Calculated properties

Compound, Symmetry, Case, experiment, Method, Result
monoclinic RbCsAg3AuSb2, Cm, -, -, DFT-HSE06, bulk modulus 21 GPa
Sn2GeSi5, P3m1, -, -, PET-OMat-S (machine-learned potential), shear modulus (Hill average) 40.69 GPa; Young's modulus (Hill average) 100.7 GPa; elastic constant C11 118.4 GPa; elastic constant C12 39.33 GPa; elastic constant C13 29.17 GPa; elastic constant C33 142.0 GPa
trigonal Sc2O2Se, P-3m1, -, -, GAM, formation energy -2.43 eV per atom
rhombohedral Ti2CS, R3m, -, -, WC, formation energy -1.34 eV per atom
monoclinic Ga2GeTe4, C2/m, -, -, DFT-PBEsol, lowest optical phonon at the zone centre (negative if imaginary) 18.06 cm⁻¹
trigonal SrCaAg2Ga2, P-3m1, -, -, DFT-r2SCAN, volume 23.9 Å³ per atom
tetragonal Y2GaAlN4, I-4, -, -, SCAN, hole mass (harmonic mean over directions) 1.220 m_e
2H-ScCuO2, P63/mmc, -, ScCuO2 (phase not stated): band gap = 3.5 eV, DFT (LDA), theoretical band gap 2.32 eV
tetragonal CoNi2MgC, P4/mmm, -, -, DFT-PBEsol, density of states within about 0.4 eV of the Fermi level 0.645 states/eV per atom; highest zone-centre vibration of the computed cell 814.4 cm⁻¹; energy of mixing from Co3MgC and Ni3MgC in the Pm-3m structure -9.152 meV/atom
hexagonal Gd2O3, P-3m1, -1.2% biaxial strain in the (10-10) plane, -, HISS, lowest optical phonon at the zone centre (negative if imaginary) 109.6 cm⁻¹
trigonal VZr2Se6, P-31m, -, -, rVV10, magnetic moment 0.13 μB per atom
NbRhSn half-Heusler, -, -, -, DFT-HSE06, theoretical band gap 1.33 eV